First-principles data

formula; symmetry; functional; Cu quadrupolar coupling magnitude [MHz]; highest pure quadrupole resonance frequency of copper [MHz]; EFG tensor eigenvalue Vzz for O [×10²¹ V/m²]; O quadrupolar asymmetry parameter ηQ; O quadrupolar coupling magnitude [MHz]; highest pure quadrupole resonance frequency of oxygen [MHz]
LaCuOSe; P4/nmm, No. 129; DFT-r2SCAN; 0.883; 0.442; 0.67; 0.00; 0.412; 0.124